{"compound": "BaPdHfS3", "space_group": "Cmcm", "method": "r2SCAN, of the electrons alone, at long wavelengths", "refractive index": 3.173, "birefringence": 0.736}
{"compound": "KCuSe", "space_group": "P6_3/mmc", "method": "r2SCAN, of the electrons alone", "refractive index": 2.562}
{"compound": "AcTaSiO6", "space_group": "P312", "method": "r2SCAN, of the electrons alone, at long wavelengths", "refractive index": 1.932, "birefringence": 0.077}
{"compound": "BaBr2O4", "space_group": "C2/m", "method": "r2SCAN, of the electrons alone, at long wavelengths", "refractive index": 1.869, "birefringence": 0.341}
{"compound": "K2NbO3(OH)", "space_group": "Pc", "method": "r2SCAN, of the electrons alone, at long wavelengths", "refractive index": 1.852, "birefringence": 0.222}
{"compound": "Tl3MoH5TeO9", "space_group": "P1", "method": "r2SCAN, of the electrons alone, at long wavelengths", "refractive index": 1.974, "birefringence": 0.062}
{"compound": "alpha-LiNbWO6", "method": "r2SCAN, of the electrons alone, at long wavelengths", "refractive index": 2.229, "birefringence": 0.262}
{"compound": "CuVO3", "space_group": "R3c", "method": "r2SCAN, of the electrons alone, at long wavelengths", "refractive index": 4.179, "birefringence": 1.562}